DFT results

YCoGe2 (Cmcm), (100) surface, 4.1 Å film by r2SCAN+rVV10 -> surface energy 1.4 J m-2
PdNiAuIn2(11-20) surface (P3m1), 4.4 Å slab by MACE-MPA-0 (machine-learned potential) -> surface energy 0.7 J m-2
MnRhAs(11-20) surface (P63mc), 6.0 Å slab by DFT (r2SCAN) (remark: doubtful: it includes the strain energy of another functional's geometry) -> surface energy 1.2 J m-2
RbNbCl6 (R-3), (11-20) surface, 4.7 Å film by DFT (r2SCAN) -> surface energy 0.1 J m-2
VSi2O6(001) surface (C2/c), 10.0 Å slab by DFT-PBEsol -> surface energy 1.6 J m-2
Ti4NiGaN2(11-20) surface (P-6m2), 7.4 Å slab by DFT (LDA) (remark: doubtful: it includes the strain energy of another functional's geometry) -> surface energy 2.4 J m-2
rhombohedral NdOF (R-3m), (11-20) surface, 3.9 Å film by DFT-PBEsol -> surface energy 0.8 J m-2
UIrSi3(100) surface (I4mm), 8.2 Å slab by DFT (r2SCAN) (remark: doubtful: the cell isn't fully relaxed) -> surface energy 1.4 J m-2
TaNiB(001) surface (Cmcm), 4.6 Å slab by DFT (r2SCAN) -> surface energy 3.3 J m-2
TaPt2Ni(100) surface (Pmmn), 8.8 Å slab by DFT (r2SCAN) -> surface energy 2.2 J m-2
vanadium digermanide(11-20) surface (P6222), 8.7 Å slab by DFT-PBEsol -> surface energy 1.5 J m-2
Bi3AsSe3(010) surface (P21/m), 6.3 Å slab by MACE-MPA-0+D3(BJ) (machine-learned potential) -> surface energy 0.7 J m-2
Ta2Mo5(101) surface (I4/mmm), 9.4 Å slab by EAM (force field) -> surface energy 2.5 J m-2
yttrium fluoroselenide(101) surface (P4/nmm), 10.1 Å slab by DFT-PBEsol -> surface energy 0.9 J m-2
silicon disulfide(010) surface (Pna21), 11.6 Å slab by optB88-vdW (remark: doubtful: it includes the strain energy of another functional's geometry) -> surface energy 0.7 J m-2
9R copper(10-11) surface, 10.8 Å slab by OFR2 (remark: doubtful: it includes the strain energy of another functional's geometry) -> surface energy 1.6 J m-2 [measured: Cu (Fm-3m): mean surface energy 1.72 J/m² (polycrystal)]